Crystal	System	Theory	Remark	Intrinsic activation energy of the surface step, from the adsorbed reactant [eV]
reaction Ru(CH2CHCH2)2(cod)* → Ru(cyclo[CCH2CH2CHCHCH2CH2CH])(CH2CHCH2)2* + H* on Ru(0001) precovered with 7.5 CO per nm²	1.59 nm² cell, cod: 1,5-cyclooctadiene	r2SCAN+rVV10//rev-vdW-DF2	the same calculation in rev-vdW-DF2 missed its lab check on clean surfaces' barriers; the barrier may be too high, as the path starts above the reactants' lowest state	1.66
reaction Ir(hfac)(CO)2* → Ir(hfac)(CO)* + CO* on Ir(111) precovered with 5.6 NH per nm²	1.61 nm² cell, hfac: hexafluoroacetylacetonate	RPBE//rev-vdW-DF2	the layer rearranges into a lower form than its reference; the layer has a lower arrangement that the search missed; the barrier may be too high, as the path starts above the reactants' lowest state; counts from the reactant's rearranged layer; the top may be too high, as its layer is in a higher form than the reactant's; the search may have missed a lower arrangement of the layer	0.77